[BEEF-vdW] PdAg2 (space group Pnma), (001)-oriented surface, 4.5 Å thick (remark: doubtful): density of states within about 0.2 eV of the Fermi energy = 0.381 states/eV per atom
[r²SCAN] Y3Pt2Ag3 (space group P-62m): density of states within about 0.4 eV of the Fermi energy = 0.550 states/eV per atom
[GGA-PBEsol] BaPtZn (space group P63/mmc): density of states within about 0.4 eV of the Fermi energy = 0.437 states/eV per atom
[r2SCAN+rVV10] ordered AlSb0.375P0.625 (space group C2) (remark: doubtful: it includes the strain energy of another functional's geometry): AlP–AlSb mixing energy (P42/mnm endmembers as reference) = 73.46 meV atom⁻¹
[r²SCAN] Cs2Pd2CoS4 (space group Fmmm): unit cell dimension a = 6.329 angstrom, lattice parameter b = 10.23 angstrom, c lattice constant = 14.66 angstrom
[r²SCAN] Sc2HfTaC4 (space group P2/m), point defect V(Sc)× (site 1 of 2), 32-atom host supercell: average outward movement of the atoms coordinating the defect site = 0.100 angstrom, maximum host-atom displacement = 0.113 angstrom
[BLYP] NiGaSn2O6 (space group R3) (remark: doubtful: it includes the strain energy of another functional's geometry): ΔHf = -1.23 eV/atom
[rev-vdW-DF2] Hf2GaC (space group R-3m) (remark: doubtful: it includes the strain energy of another functional's geometry): ΔHf = -0.89 eV/atom
[MACE-MPA-0 (machine-learned potential)] fergusonite gadolinium tantalate (space group C2/c), point defect Rh(Ta), site fraction 1/4: substitutional energy = 9.39 eV
[PET-OMAD-S (machine-learned potential)] Au2Sn (space group I4/mmm): ΔHf = -0.10 eV/atom
[PET-MAD-S 1.6 (machine-learned potential)] Y2GeAs (space group Cmcm), (001) surface, 7.9 Å film: surface energy = 1.21 J/m2
[HSE] nickel perrhenate (space group P-3m1), freestanding sheet, 2-layer-thick film: VBM depth below vacuum = 9.52 eV
[r2SCAN+rVV10] NiCuSn2 (space group Pmma), point defect Li(Ni), site fraction 1/8: density of states within about 0.4 eV of the Fermi energy = 0.437 states/eV per atom
[GGA-PBEsol] Ta2V2C3 (space group C2/m): lowest zone-center optical phonon frequency (negative if imaginary) = 143.3 1/cm
[GGA-PBEsol] NiTi2O5 (space group Cmcm), point defect V(O)× (next to 2 Ni and 2 Ti), 48-atom supercell, referenced to the pure elements: formation energy E_f = 3.61 eV
[PET-OMat-S (machine-learned potential)] Co5Ni2 (space group C2/m), (001) surface, 16.2 Å film: surface energy = 2.58 J/m2
[r²SCAN] YC3O6H3 (space group R3m), N substituting for O (2-fold site), 1 in 12: total magnetic moment per cell = 1 μB, maximum local spin moment = 0.434 μB
[r²SCAN] CoNi2Cu5 (space group Pm), point defect O(i)×, 32-atom supercell, referenced to the pure elements: formation energy E_f = 0.53 eV
[r2SCAN+D3(BJ)] VW4O12 (space group I4/mmm), neutral interstitial vanadium, 34-atom supercell, referenced to the pure elements (remark: doubtful: it includes the strain energy of another functional's geometry): formation energy E_f = -0.75 eV
[EV93] Cu2SiS3 (space group Cmc21), (110)-oriented surface, 16.3 Å thick: E_vac − E_CBM = 3.35 eV
[LDA] Hf2TaS3Se3 (space group R3), freestanding sheet, 1 monolayer (remark: doubtful): electron work function = 5.25 eV
[r²SCAN] Y2Mo2Ge2C (space group C2/m), (100)-oriented surface, 9.2 Å thick: density of states within about 0.2 eV of the Fermi energy = 0.517 states/eV per atom
[GGA-PBEsol] Fe3Si4 (space group C2/m), (010)-oriented surface, 5.4 Å thick: net magnetic moment μ = 0.48 Bohr magnetons per atom
[HSE] Ta2IrNi8 (space group C2/m) (remark: doubtful: the average over energy may be far from the value at the Fermi level itself, and can even change the other way): density of states within about 0.4 eV of the Fermi energy = 0.562 states/eV per atom
[HSE] Ca6LaTe8 (space group I4/mmm), point defect H(i)×, 30-atom host supercell: density of states within about 0.4 eV of the Fermi energy = 0.278 states/eV per atom
[GGA-PBEsol] Pd8Au3, slab model of the (100) surface, ~8 Å slab cut parallel to {510} of the cubic parent structure, with Pt occupying the outermost Pd sites: mean nearest-neighbour distance = 2.701 angstrom, separation of the outermost nuclei along the surface normal = 7.650 angstrom, distance from a substituted site to the nearest host atom in the film = 2.619 angstrom
[LDA] CaIrNiP2 (space group I-4m2), point defect C(P), site fraction 1/10 (remark: doubtful: it includes the strain energy of another functional's geometry): substitutional energy = 2.55 eV
[rVV10] CuAuF5 (space group C2/c), Cl substituting for F (next to 1 Au), 1 in 20: computed largest spacing between adjacent energy levels near the Fermi level = 0.478 eV, computed ε(lowest unoccupied) − ε(highest occupied) = 0.478 eV
[GGA-PBEsol] VRuCoNi (space group Pmmm), Ag substituting for Ru, 12.5% Ag: density of states within about 0.4 eV of the Fermi energy = 0.928 states/eV per atom, degree of spin polarisation around EF = -4.98 %, total magnetic moment per cell = 3.791 μB, maximum local spin moment = 0.534 μB
[r2SCAN+D3(BJ)] Ag2RhCl6 (space group R-3), freestanding sheet, 2-layer-thick film: density of states within about 0.2 eV of the Fermi energy = 1.220 states/eV per atom
[r2SCAN+rVV10] Sc3InGaN5 (space group Imm2), (010) surface, 4.5 Å film: E_vac − E_CBM = 2.61 eV
[HSE] TiCo2NiSi2 (space group Pmn21), (100) surface, 5.4 Å film: electron work function = 4.59 eV